Computed values

r2SCAN+rVV10 predicts that CsNa2AlSb2 (Ibam) has a nearest neighbours (Al–Sb) of 2.73 Å, a nearest neighbours (Na–Sb) of 2.97 Å and a nearest neighbours (Cs–Cs) of 3.69 Å.

HSE06 gives NiPtF2 (R-3m) a sizes of the largest moments within atomic spheres (Ni) of 1.72 μB, a sizes of the largest moments within atomic spheres (Pt) of 0.24 μB and a sizes of the largest moments within atomic spheres (F) of 0.12 μB.

r2SCAN+U+rVV10 gives Cr2MgF12 (P-1, triclinic) an other spins edge below the valence band top of 1.48 eV and an other spins edge above the conduction band bottom of 0.88 eV.

r2SCAN+U predicts that barium chromate(V) (Ba3Cr2O8) (C2, monoclinic) has a shear modulus of 34.9 GPa, a Young's modulus of 91.3 GPa, a Poisson ratio of 0.31, a density of 5.24 g/cm³, a hydrostatic bulk modulus of 77.8 GPa and a universal anisotropy index of 0.28. In experiments on Ba3Cr2O8 (hexagonal, R-3m), the density is 5.25 g/cm³ (298 K).